DFT results

rhombohedral Cu2RbSi [R-3m, No. 166], (0001) face, another termination by r2SCAN+rVV10 => surface energy 0.71 J/m²